First-principles data

At the optB86b-vdW on r²SCAN geometries level, solute Nb atoms in hexagonal hafnium diboride (HfB2) [P6/mmm] (chemical-potential range limited by precipitation of the pure elements or by vacancies forming spontaneously, without other compounds as competing phases) (remark: the same calculation in r2SCAN missed its lab check; may not be converged with the cell's size; this route is in doubt) shows an equilibrium activation energy for diffusion by the Hf vacancy mechanism, relative to its most stable site (Hf-rich limit) of 11.41 eV and an activation energy for Hf-vacancy-mediated diffusion at equilibrium under B-rich conditions, referenced to the most stable site of 8.29 eV.